Calculated properties

P2ScTi2Zr (#107), chlorine dopant on a phosphorus site (Cl_{P}) (next to 4 Sc, 4 Ti and 1 Zr), 1-in-10 replacement | DFT-r2SCAN | lattice parameter along the a axis 3.704 Å | unit-cell edge length c 14.45 Å | avg. dopant–NN distance (9 neighbors) 2.736 Å | relative change in volume per atom 0.024 %
Hf3S4Se4Ti, tellurium dopant on a sulfur site (Te_{S}) (site 4 of 4) in a sheet, 1-in-12 replacement | DFT-r2SCAN | theoretical largest energy gap near the Fermi level 0.581 eV | theoretical highest occupied to lowest unoccupied eigenvalue gap 0.581 eV
SiSbSe3 (R-3) | SevenNet-0+D3(BJ) (machine-learned potential) (remark: without LO-TO splitting) | highest-frequency Γ mode without LO–TO splitting 483 cm⁻¹
BaPtTeO6 (P312) | SevenNet-l3i5 (machine-learned potential) | Hill shear modulus 31.26 GPa | Hill-averaged Young's modulus 83.95 GPa | elastic stiffness constant C11 155.3 GPa | elastic stiffness constant C12 95.81 GPa | elastic stiffness constant C13 54.05 GPa | elastic stiffness constant C33 111.2 GPa
Se2Ti (#166), ultrathin sheet, 1 monolayer | optB88-vdW (remark: doubtful) | work function 5.60 eV
Al8GaIn3Y4 (#139) | DFT-r2SCAN | theoretical band gap 0.00 eV
Au2Cu2Sn (I4mm), Pt substituting for Au (10-fold site), 1 in 10 | DFT-r2SCAN | near-Fermi-level density of states (DOS, window half-width ≈ 0.4 eV) 0.310 states/eV per atom
Ge4Sn3 (#8), neutral germanium on the tin site (Ge_{Sn}) (site 1 of 6), 42-site supercell | DFT-r2SCAN | average outward displacement of the defect's nearest neighbors -0.134 Å | max. displacement of host atoms 0.176 Å
F6MgMnRb2 (#123) | mBEEF (remark: not the ground state) | net spin moment 0.50 Bohr magnetons per atom
Al3Cu8Ru (#156), neutral vacant copper site (Va_{Cu}) (site 6 of 8), relative to the pure elements, supercell of 36 atoms | BEEF-vdW (remark: doubtful: it includes the strain energy of another functional's geometry) | energy of formation 0.14 eV
LiH3N3C3O3Cl (#160), selenium dopant on a chlorine site (Se_{Cl}), 1-in-4 replacement | TASK | net magnetic moment of the simulation cell (spin only) 0.999 Bohr magnetons | largest single-site spin moment (m_max) 0.554 Bohr magnetons
FeNi6Pd (#187), neutral vacant nickel site (Va_{Ni}) (site 1 of 2), 24-site supercell | HISS | largest single-site spin moment (m_max) 3.382 Bohr magnetons
HfTi3Pt18In2 (I4mm) | DFT-r2SCAN | near-Fermi-level density of states (DOS, window half-width ≈ 0.4 eV) 0.391 states/eV per atom | energy of mixing ΔE_mix (reference states: Ti2Pt9In and Hf2Pt9In, both in space group P4/mmm) 2.758 meV/atom
Mg2Zn3SSe4 (Imm2) | r2SCAN+D3(BJ) (remark: doubtful: it includes the strain energy of another functional's geometry) | ΔE_f -1.11 eV atom⁻¹
BaCd2Hg2Sr (#44) | DFT-PBEsol | ΔE_f -0.39 eV atom⁻¹
AsBa3Ir3NiRu2Sb5 (#1) | DFT-HSE06 | near-Fermi-level density of states (DOS, window half-width ≈ 0.4 eV) 0.449 states/eV per atom
Ca2MnO4 (#64), neutral vacant oxygen site (Va_{O}) (6-fold site), 28-site supercell | DD-r2SCANH (remark: not the ground state) | theoretical largest energy gap near the Fermi level 0.644 eV | theoretical highest occupied to lowest unoccupied eigenvalue gap 0.000 eV | net magnetic moment of the simulation cell (spin only) 14 Bohr magnetons | largest single-site spin moment (m_max) 3.515 Bohr magnetons
PbTe2Zn (#156), ultrathin sheet, 2-layer-thick film | DFT-r2SCAN | conduction-band effective mass 0.11 m₀
Ti2SiO6 (Cc) | MACE-MPA-0 (machine-learned potential) | atomic volume 17.2 Å³/atom
MoAl12 (Im-3), Co substituting for Al, 8.33% Co | DFT-PBEsol | near-Fermi-level density of states (DOS, window half-width ≈ 0.4 eV) 0.486 states/eV per atom
InGa4N5 (Cm), Al substituting for Ga (site 3 of 4), 1 in 12 | DFT-HSE06 (remark: doubtful: it includes the strain energy of another functional's geometry) | ΔE_sub -1.86 eV
As5In8P3 (#160), neutral vacant indium site (Va_{In}) (site 5 of 8), 48-site supercell | DFT-PBEsol (remark: doubtful: the moment doesn't fit the electron count, so bands are partly filled on this k-mesh) | net magnetic moment of the simulation cell (spin only) 0.683 Bohr magnetons | largest single-site spin moment (m_max) 0.115 Bohr magnetons
GaIn2Mg3, (010)-oriented slab, thickness ≈ 14 Å, indexed as {110} in the underlying tetragonal cell, Pb substituted for the outermost Ga | DFT-HSE06 | theoretical band gap 0.00 eV
C4HgN4S4Zn (#1), tellurium dopant on a sulfur site (Te_{S}), 1-in-8 replacement | r2SCAN+D3(BJ)-ATM | ΔE_sub 0.85 eV
Co4Ni2Pt (#160) | MACE-MPA-0 (machine-learned potential) | Hill shear modulus 100.9 GPa | Hill-averaged Young's modulus 259.6 GPa | elastic stiffness constant C11 371.2 GPa | elastic stiffness constant C12 139.2 GPa | elastic stiffness constant C13 110.2 GPa | elastic stiffness constant C33 358.3 GPa
Al3Pt2 (#164), tungsten dopant on a platinum site (W_{Pt}), 1-in-18 replacement | AM05 | near-Fermi-level density of states (DOS, window half-width ≈ 0.4 eV) 0.299 states/eV per atom
Hf5Zr2N7 (I4/mmm), Pb substituting for Hf (site 1 of 3), 10% Pb | v2-sregTM | near-Fermi-level density of states (DOS, window half-width ≈ 0.4 eV) 0.312 states/eV per atom
Ge8SSeSn4Te10 (#8) | HISS (remark: doubtful: the cells may differ in a second way, such as a distortion that only some of them made, so their differences needn't come from the stated change) | theoretical band gap 0.54 eV
AgSi2SrZn (#119), (100) surface plane, 6.4 Å thick layer | HSE03 (remark: doubtful: it includes the strain energy of another functional's geometry) | surface formation energy 1.02 J/m^2
AsI6MnTl (#149), neutral vacant iodine site (Va_{I}), 27-site supercell | DFT-r2SCAN | theoretical largest energy gap near the Fermi level 0.999 eV | theoretical highest occupied to lowest unoccupied eigenvalue gap 0.999 eV
Al4CoNi2 (#166) | rev-vdW-DF2 (remark: doubtful: it includes the strain energy of another functional's geometry) | ΔE_f -0.63 eV atom⁻¹
L12 Cu3Zn, (111) surface plane, 6.3 Å thick layer | AM05 (remark: doubtful: it includes the strain energy of another functional's geometry) | surface formation energy 1.81 J/m^2